DFT results

crystal & case & functional & remark & result \\
\hline
non-crystalline In–Ga–Zn oxide with [In]:[Ga]:[Zn] = 2:1:1 & In atom (neighbours O at 2.11, 2.13, 2.15, 2.21 and 2.30 Å; nearest metal Ga at 3.04 Å; 2.28 Å from the defect) at an O vacancy (charge +1; the missing O was bonded to 2 In and 2 Zn; nearest metals In at 2.1 Å, Zn at 2.2 Å, In at 2.3 Å, Zn at 2.5 Å and Zn at 3.5 Å) & DFT-r2SCAN & a learned potential made the glass; it may ionize in a larger cell; this form is never the stable one in HSE06 & spin-up minus spin-down s-electron count in the atomic PAW sphere 0.026 electrons; spin-up minus spin-down p occupancy of the atom's PAW sphere 0.014 electrons; d contribution to the atomic spin moment inside the PAW sphere 0.005 electrons \\
the gas-phase dissociation Si(O)MeCl → Si(O)Me + Cl & - & CCSD(T)//ωB97X-D3(BJ) & not checked against measurements & bond dissociation energy at 0 K 4.55 eV \\
amorphous In-Ga oxide (In:Ga = 3:1) & O atom (bonded to 1 In and 2 Ga at 1.79 to 2.11 Å), defect-free, quenched sample 3 & r²SCAN with semicore states & such values missed their lab check; a learned potential made the glass & ¹⁷O QCC (C_Q) 5.04 MHz \\
an adlayer of atomic Si on Si-terminated Mo5Si3(110) & 1.01 nm² cell & optB88-vdW//rev-vdW-DF2 & not checked against measurements & adlayer formation energy per adsorbate at 17.9/nm², with gaseous SiH$_{4}$ and H$_{2}$ as reference states 0.06 eV \\